trigonal Hf3TiSe7Te (P3m1, trigonal) was studied in r2SCAN, where its theoretical bandgap energy equals 0.00 eV.
W2Ru5Ni (Amm2) (+1% biaxial strain in the (001) plane) was studied in HSEsol, where its theoretical bandgap energy equals 0.00 eV.